Computed values

Formula & Symmetry & System & Theory & Result \\
\hline
K$_{2}$YO$_{6}$I & Fm$\bar{3}$m, no. 225 & (110)-oriented surface, 5.8 Å thick & HSE06 & mean NN distance 2.032 Å; separation of the film's two opposite outermost atomic planes 5.570 Å; smallest interatomic separation 1.792 Å \\
PtAu$_{3}$ & I4/mmm, no. 139 & (100)-oriented surface, 10.3 Å thick & r²SCAN & mean NN distance 2.814 Å; separation of the film's two opposite outermost atomic planes 8.415 Å; smallest interatomic separation 2.757 Å \\
Ba2La4As3N2 & I4/mmm & (101) surface, 4.8 Å film & r²SCAN & mean NN distance 2.606 Å; separation of the film's two opposite outermost atomic planes 3.956 Å; smallest interatomic separation 2.149 Å \\
Au$_{4}$Si & - & film, in (110) orientation,, approx. thickness 8 Å, Cu instead of the outermost Au & GGA-PBEsol & mean NN distance 2.387 Å; vertical distance between the top and bottom atoms 5.918 Å; nearest-neighbor distance between a substituted site and the rest of the film 2.324 Å \\
CuO$_{2}$ & R$\bar{3}$m, no. 166 & two-dimensional structure, 2 ML & r2SCAN+D3(BJ) & mean NN distance 1.915 Å; vertical distance between the top and bottom atoms 5.830 Å; average spacing between adjacent layers 3.961 Å \\
SrAuBi & F-43m & (110) surface, 7.5 Å film & GGA-PBEsol & mean NN distance 2.945 Å; separation of the film's two opposite outermost atomic planes 5.816 Å; smallest interatomic separation 2.771 Å \\
Rh$_{2}$In$_{3}$ & - & film, in (0001) orientation,, approx. thickness 11 Å, Ga instead of the outermost In & GGA-PBEsol & mean NN distance 2.620 Å; vertical distance between the top and bottom atoms 8.756 Å; nearest-neighbor distance between a substituted site and the rest of the film 2.487 Å \\
GeSi$_{8}$C & R3m, no. 160 & (11$\bar{2}$0)-oriented surface, 5.6 Å thick & GGA-PBEsol & mean NN distance 2.219 Å; separation of the film's two opposite outermost atomic planes 4.589 Å; smallest interatomic separation 1.607 Å \\